{"formula": "monoclinic Y2IrNi intermetallic", "sg": "P21/m, no. 11", "case": "(100) facet, slab thickness = 15.6 Å", "xc": "DFT-LDA", "remark": "doubtful: it includes the strain energy of another functional's geometry", "surface energy [J/m²]": 1.32}
{"formula": "rhombohedral Ga5NP3As", "sg": "R3m, no. 160", "xc": "PET-OMAD-S+D3(BJ) (machine-learned potential)", "elastic constant C44 [GPa]": 39.58, "Poisson's ratio (Hill average)": 0.289, "Vickers hardness (empirical estimate) [GPa]": 6.671, "longitudinal speed of sound in a polycrystal [km/s]": 5.557, "transverse speed of sound in a polycrystal [km/s]": 3.026, "elastic Debye temperature [K]": 381.6}
{"formula": "cubic Ti5Ni3 intermetallic", "sg": "Im-3m, no. 229", "xc": "r2SCAN+rVV10", "volume [Å³ per atom]": 13.9}
{"formula": "hexagonal barium lanthanum ruthenium oxide (Ba3LaRu2O9)", "sg": "P63/mmc, no. 194", "case": "substitutional N on the O site (N(O)) (6-fold site), substitution level 1/18", "xc": "r2SCAN+rVV10", "net spin moment of the cell [μB]": 7, "largest spin moment on one atom [μB]": 1.528}